PbCsAsO4 (space group P21/m), Mo_As defect by r2SCAN with HSE06 band edges (remark: further charges may be stable) => no-phonon line energy for hole trapping by the defect in charge state 0 3.72 eV, relaxation energy for hole capture in charge state 0 1.64 eV, average phonon energy ⟨ħω⟩ for hole trapping at a defect of charge 0 55 meV, classical barrier for nonradiative hole capture in charge state 0 0.66 eV, PL peak position for radiative hole capture by the 0 charge state 2.08 eV, free-to-bound emission linewidth at 300 K (hole capture in charge state 0) 0.80 eV
Sm2C3N6(110) (space group C2/m), CN2-terminated, with Sm beneath, from the bulk band edges by r²SCAN (remark: 4f levels left out) => VBM depth below vacuum 5.8 eV
double perovskite IrMgLa2O6(11-3), O-terminated, with 3 O beneath by r²SCAN => site-projected magnetic moment of the outermost Ir atoms 0.55 μ_B
CdGaSbSe (space group R3m), Li on Cd's site by DD-RSH-CAM => (0/−1) acceptor level above the valence band 0.03 eV, (0/−1) acceptor level below the conduction band 1.11 eV